1. Ti₈Sn₁₅MoO₄₈ in #35: HSE06 hybrid DFT (remark: the magnetic order is undecided) largest atom-resolved magnetic moment 1.08 Bohr magnetons, saturation magnetisation μ_0M_s 0.03 T
2. Pd₇RhS₈ in #6: r2SCAN meta-GGA largest atom-resolved magnetic moment 0.58 Bohr magnetons, saturation magnetisation μ_0M_s 0.00 T, magnetic energy difference ΔE = E_other − EFM (lowest-energy other order) -18 meV per magnetic atom
3. FeIrSn in #216: r2SCAN meta-GGA largest atom-resolved magnetic moment 3.19 Bohr magnetons, saturation magnetisation μ_0M_s 0.63 T, abs(P(EF)) 65 %, magnetic energy difference ΔE = E_other − EFM (lowest-energy other order) 125 meV per magnetic atom
4. Fe7Co8Te2 in P4mm: r2SCAN meta-GGA (remark: the magnetic order is undecided) largest atom-resolved magnetic moment 3.12 Bohr magnetons, saturation magnetisation μ_0M_s 0.00 T, abs(P(EF)) 0.00 %, magnetic energy difference ΔE = E_other − EFM (lowest-energy other order) -1 meV per magnetic atom
5. Mn₃Ru₅OsSn₃ in #156: r2SCAN meta-GGA largest atom-resolved magnetic moment 3.67 Bohr magnetons, saturation magnetisation μ_0M_s 0.00 T, abs(P(EF)) 0.00 %, magnetic energy difference ΔE = E_other − EFM (lowest-energy other order) -99.1 meV per magnetic atom
6. CoAlO₂ in #166: r2SCAN meta-GGA (remark: the magnetic order is undecided) largest atom-resolved magnetic moment 1.91 Bohr magnetons, saturation magnetisation μ_0M_s 0.59 T, abs(P(EF)) 100 %
7. YFeWO₆ in #33: r2SCAN+U largest atom-resolved magnetic moment 3.96 Bohr magnetons, saturation magnetisation μ_0M_s 0.00 T, magnetic energy difference ΔE = E_other − EFM (lowest-energy other order) -13 meV per magnetic atom
8. CoPd₂ in #129: r2SCAN meta-GGA largest atom-resolved magnetic moment 2.15 Bohr magnetons, saturation magnetisation μ_0M_s 0.72 T, abs(P(EF)) 63 %, magnetic energy difference ΔE = E_other − EFM (lowest-energy other order) 5 meV per magnetic atom
9. Ba₂CrS₄ in #11: r2SCAN meta-GGA largest atom-resolved magnetic moment 1.78 Bohr magnetons, saturation magnetisation μ_0M_s 0.12 T, magnetic energy difference ΔE = E_other − EFM (lowest-energy other order) 2 meV per magnetic atom
10. Ni₉Si in #65: r2SCAN meta-GGA largest atom-resolved magnetic moment 0.84 Bohr magnetons, saturation magnetisation μ_0M_s 0.57 T, abs(P(EF)) 65 %, magnetic energy difference ΔE = E_other − EFM (lowest-energy other order) 5 meV per magnetic atom
11. Ni₆Cu₁₂O in #11: r2SCAN meta-GGA (remark: the magnetic order is undecided) largest atom-resolved magnetic moment 0.83 Bohr magnetons, saturation magnetisation μ_0M_s 0.22 T, abs(P(EF)) 40 %, magnetic energy difference ΔE = E_other − EFM (lowest-energy other order) 0.0 meV per magnetic atom
12. Mn₄CoGeB₂ in #140: revTPSS largest atom-resolved magnetic moment 2.22 Bohr magnetons, saturation magnetisation μ_0M_s 1.49 T, abs(P(EF)) 22 %, magnetic energy difference ΔE = E_other − EFM (lowest-energy other order) 42 meV per magnetic atom
13. Nb₂FeAl₃ in #194: r2SCAN meta-GGA largest atom-resolved magnetic moment 2.32 Bohr magnetons, saturation magnetisation μ_0M_s 0.00 T, abs(P(EF)) 0.00 %, magnetic energy difference ΔE = E_other − EFM (lowest-energy other order) -78 meV per magnetic atom
14. V₂Mo₃O₁₂ in #60: r2SCAN+U largest atom-resolved magnetic moment 1.46 Bohr magnetons, saturation magnetisation μ_0M_s 0.00 T, magnetic energy difference ΔE = E_other − EFM (lowest-energy other order) -4 meV per magnetic atom
15. TiMnAl in P3m1: r2SCAN meta-GGA largest atom-resolved magnetic moment 3.40 Bohr magnetons, saturation magnetisation μ_0M_s 0.49 T, abs(P(EF)) 13 %
16. GdBi₃₁O₁₆Se₃₂ in #99: r2SCAN+rVV10 (remark: the magnetic order is undecided) largest atom-resolved magnetic moment 6.88 Bohr magnetons, saturation magnetisation μ_0M_s 0.04 T, magnetic energy difference ΔE = E_other − EFM (lowest-energy other order) 0.0 meV per magnetic atom